DFT results

Task: estimate the r2SCAN result for Ar on Ru's site near Ru on Al's site in RuAl in Pm-3m, no. 221 (remark: it's magnetic in only some functionals).
Answer: Ar offset from the closest perfect-lattice Ru site 0.27 Å

Task: estimate the HSE06 result for the Zr(Al)-Zn(Al) associate in α-Al2O3 (in its lowest form at each charge) (remark: not checked against measurements).
Answer: V_rel (q = +1, EF = VBM) 16.2 Å3 and defect relaxation volume in charge state +1 at EF = E_CBM 24.4 Å3